Simulation summary

## PbSi5N8 [#166], +0.75% biaxial strain in the (0001) plane
DFT-PBE results
lattice constant a: 5.744 Å
lattice constant c: 14.35 Å
density: 5.586 g/cm³
mean distance to the nearest neighbour: 1.880 Å
shortest distance from N to its first shell of neighbours: 1.802 Å
longest distance from N to its first shell of neighbours: 2.156 Å

## MgCd3Zn2S6 [#156], +2% biaxial strain in the (0001) plane
DFT-PBE results
lattice constant a: 4.125 Å
lattice constant c: 19.67 Å
density: 3.923 g/cm³
mean distance to the nearest neighbour: 2.452 Å
shortest distance from Zn to its first shell of neighbours: 2.354 Å
longest distance from Zn to its first shell of neighbours: 2.473 Å

## Ge4S3Se5 [C2], -2% biaxial strain in the (001) plane
DFT-PBE results
lattice constant a: 11.03 Å
lattice constant b: 5.822 Å
lattice constant c: 11.15 Å
density: 3.990 g/cm³
mean distance to the nearest neighbour: 2.312 Å
shortest distance from Ge to its first shell of neighbours: 2.256 Å

## TaW3S8 [#25], +1% biaxial strain in the (010) plane
r2SCAN+D3(BJ) results
lattice constant a: 3.242 Å
lattice constant b: 12.23 Å
lattice constant c: 5.621 Å
density: 7.369 g/cm³
mean distance to the nearest neighbour: 2.420 Å
shortest distance from W to its first shell of neighbours: 2.412 Å

## Co3NiSi8 [#65], at 15 GPa
DFT-PBEsol results
lattice constant a: 7.347 Å
lattice constant b: 10.42 Å
lattice constant c: 3.682 Å
density: 5.423 g/cm³
mean distance to the nearest neighbour: 2.244 Å
shortest distance from Ni to its first shell of neighbours: 2.268 Å

## Sn3Se2Te [#164], -1.5% biaxial strain in the (0001) plane
DFT-PBEsol results
lattice constant a: 4.214 Å
lattice constant c: 10.64 Å
density: 6.511 g/cm³
mean distance to the nearest neighbour: 2.989 Å
shortest distance from Sn to its first shell of neighbours: 2.966 Å
longest distance from Sn to its first shell of neighbours: 3.103 Å

## NbCoCu [#74], -1.2% uniaxial strain along [001]
DFT-r2SCAN results
lattice constant a: 4.767 Å
lattice constant b: 4.845 Å
lattice constant c: 6.911 Å
density: 8.963 g/cm³
mean distance to the nearest neighbour: 2.535 Å
shortest distance from Nb to its first shell of neighbours: 2.801 Å

## ZrHfO4 [#115], +2.4% uniaxial strain along [110]
DFT-PBE results
lattice constant a: 3.638 Å
lattice constant c: 5.241 Å
density: 7.991 g/cm³
mean distance to the nearest neighbour: 2.079 Å
shortest distance from Zr to its first shell of neighbours: 2.084 Å
longest distance from Zr to its first shell of neighbours: 2.084 Å

## Cs2O6IBr [Cm]
DFT-PBEsol results
lattice constant a: 6.542 Å
lattice constant b: 6.456 Å
lattice constant c: 9.282 Å
density: 4.819 g/cm³
mean distance to the nearest neighbour: 2.036 Å
β of the conventional cell: 91.11 °

## Ga3Al3N2P4 [#8]
DFT (LDA) results
lattice constant a: 13.33 Å
lattice constant b: 3.602 Å
lattice constant c: 8.618 Å
density: 3.693 g/cm³
mean distance to the nearest neighbour: 2.093 Å
β of the conventional cell: 106.2 °

## lanthanum oxyselenide [#164]
DFT-PBEsol results
lattice constant a: 4.050 Å
lattice constant c: 7.097 Å
density: 6.404 g/cm³
mean distance to the nearest neighbour: 2.534 Å
shortest distance from O to its first shell of neighbours: 2.392 Å
longest distance from O to its first shell of neighbours: 2.420 Å
measured: a = 4.07, c = 7.124 Å (hexagonal La2O3 type)

## Ge2Si5C [#25]
DFT-PBEsol results
lattice constant a: 3.704 Å
lattice constant b: 7.427 Å
lattice constant c: 5.229 Å
density: 3.436 g/cm³
mean distance to the nearest neighbour: 2.159 Å
shortest distance from Si to its first shell of neighbours: 1.923 Å

## NbSiC2 [#156]
DFT-PBE results
lattice constant a: 3.222 Å
lattice constant c: 16.53 Å
density: 4.861 g/cm³
mean distance to the nearest neighbour: 1.969 Å
shortest distance from C to its first shell of neighbours: 1.900 Å
longest distance from C to its first shell of neighbours: 2.165 Å

## Cu2NF [#115], at 5 GPa
DFT-PBEsol results
lattice constant a: 2.813 Å
lattice constant c: 5.565 Å
density: 6.037 g/cm³
mean distance to the nearest neighbour: 1.917 Å

## SnSiGe2 [#115], +1.2% uniaxial strain along [001]
DFT-PBE results
lattice constant a: 4.155 Å
lattice constant c: 11.98 Å
density: 4.688 g/cm³
mean distance to the nearest neighbour: 2.539 Å
shortest distance from Sn to its first shell of neighbours: 2.641 Å
longest distance from Sn to its first shell of neighbours: 2.652 Å

## HfPtGe2 [#31], -1% biaxial strain in the (001) plane
DFT-r2SCAN results
lattice constant a: 3.766 Å
lattice constant b: 5.743 Å
lattice constant c: 6.533 Å
density: 12.20 g/cm³
mean distance to the nearest neighbour: 2.619 Å
shortest distance from Ge to its first shell of neighbours: 2.590 Å

## Hf2SnSiO8 [#119]
DFT-PBE results
lattice constant a: 6.747 Å
lattice constant c: 6.417 Å
density: 7.183 g/cm³
mean distance to the nearest neighbour: 1.852 Å

## Nb2WMo2 [#12], +1.2% uniaxial strain along [010]
DFT-PBEsol results
lattice constant a: 13.09 Å
lattice constant b: 4.543 Å
lattice constant c: 2.756 Å
density: 11.49 g/cm³
mean distance to the nearest neighbour: 2.709 Å
shortest distance from Mo to its first shell of neighbours: 2.675 Å

## HfZr3O8 [#65]
DFT-r2SCAN results
lattice constant a: 7.180 Å
lattice constant b: 10.15 Å
lattice constant c: 3.590 Å
density: 7.361 g/cm³
mean distance to the nearest neighbour: 2.190 Å

## rutile magnesium fluoride
DFT-PBEsol results
lattice constant a: 4.625 Å
lattice constant c: 3.055 Å
density: 3.166 g/cm³
mean distance to the nearest neighbour: 1.984 Å
shortest distance from Mg to its first shell of neighbours: 1.984 Å
longest distance from Mg to its first shell of neighbours: 1.997 Å
measured: a = 4.65, c = 3.07 Å (C4 (rutile) type), density 3.2 g/cm³ (polycrystal, hot-pressed)

## thenardite-type silver sulphate, -3% biaxial strain in the (100) plane
DFT-r2SCAN results
lattice constant a: 5.860 Å
lattice constant b: 10.64 Å
lattice constant c: 12.14 Å
density: 5.469 g/cm³
mean distance to the nearest neighbour: 1.713 Å
shortest distance from S to its first shell of neighbours: 1.482 Å
measured: Ag2SO4 (oF56, Fddd): a = 5.82 Å (on the paper's own axes); unstrained Ag2SO4 (Fddd): density 5.45 g/cm³ (302 K)

## CoAgGe2 [Pmn21], at 4.5 GPa
DFT-PBEsol results
lattice constant a: 3.344 Å
lattice constant b: 5.741 Å
lattice constant c: 6.110 Å
density: 8.836 g/cm³
mean distance to the nearest neighbour: 2.387 Å
shortest distance from Ag to its first shell of neighbours: 2.430 Å

## Ni2P2S3Se3 [R3]
r2SCAN+rVV10 results
lattice constant a: 5.974 Å
lattice constant c: 19.33 Å
density: 4.273 g/cm³
mean distance to the nearest neighbour: 2.182 Å

## A7 antimony, -1% biaxial strain in the (0001) plane
DFT-PBEsol results
lattice constant a: 4.283 Å
lattice constant c: 11.17 Å
density: 6.834 g/cm³
mean distance to the nearest neighbour: 2.920 Å
shortest distance from Sb to its first shell of neighbours: 2.920 Å
longest distance from Sb to its first shell of neighbours: 3.291 Å
measured: unstrained Sb (R-3m): density 6.6 g/cm³ (specific gravity); unstrained Sb (α, R-3m): a = 4.308, c = 11.274 Å (298 K, average of several determinations, X-ray diffraction)

## TaVO5 [#63]
DFT-r2SCAN results
lattice constant a: 7.005 Å
lattice constant b: 8.953 Å
lattice constant c: 7.081 Å
density: 4.665 g/cm³
mean distance to the nearest neighbour: 1.810 Å
shortest distance from O to its first shell of neighbours: 1.760 Å

## PdPt3SiGe3 [#6]
DFT-r2SCAN results
lattice constant a: 5.737 Å
lattice constant b: 3.658 Å
lattice constant c: 6.117 Å
density: 12.13 g/cm³
mean distance to the nearest neighbour: 2.465 Å
β of the conventional cell: 90.17 °

## cubic Laves phase Be2Ta
DFT-r2SCAN results
lattice constant a: 6.508 Å
density: 9.589 g/cm³
mean distance to the nearest neighbour: 2.433 Å
shortest distance from Be to its first shell of neighbours: 2.301 Å
longest distance from Be to its first shell of neighbours: 2.301 Å
measured: a = 6.51 Å (MgCu2 type), density 8.95 g/cm³ (given as specific gravity)

## Ni2HfTiO6 [#146], -1.6% biaxial strain in the (0001) plane
DFT-r2SCAN results
lattice constant a: 5.079 Å
lattice constant c: 13.97 Å
density: 7.021 g/cm³
mean distance to the nearest neighbour: 1.952 Å
shortest distance from Ni to its first shell of neighbours: 2.009 Å
longest distance from Ni to its first shell of neighbours: 2.120 Å

## NbMo5 [#65], +2% biaxial strain in the (001) plane
DFT-PBEsol results
lattice constant a: 3.213 Å
lattice constant b: 4.561 Å
lattice constant c: 13.10 Å
density: 9.906 g/cm³
mean distance to the nearest neighbour: 2.694 Å
shortest distance from Mo to its first shell of neighbours: 2.676 Å

## MoWP2I2 [#187], at 4 GPa
PBE+D3(BJ) results
lattice constant a: 3.304 Å
lattice constant c: 12.05 Å
density: 8.683 g/cm³
mean distance to the nearest neighbour: 2.598 Å
shortest distance from W to its first shell of neighbours: 2.430 Å
longest distance from W to its first shell of neighbours: 2.430 Å

## zinc-blende AlP [F-43m]
DFT-PBE results
lattice constant a: 5.505 Å
density: 2.307 g/cm³
mean distance to the nearest neighbour: 2.384 Å
shortest distance from Al to its first shell of neighbours: 2.384 Å
longest distance from Al to its first shell of neighbours: 2.384 Å
measured: a = 5.463 Å (298 K), density 2.424 g/cm³

## hafnium nitride [#194], -2% biaxial strain in the (0001) plane
DFT-PBE results
lattice constant a: 3.087 Å
lattice constant c: 5.493 Å
density: 14.10 g/cm³
mean distance to the nearest neighbour: 2.250 Å
shortest distance from Hf to its first shell of neighbours: 2.250 Å
longest distance from Hf to its first shell of neighbours: 2.250 Å
measured: unstrained HfN (cubic, Fm-3m): density 13.8 g/cm³ (298 K)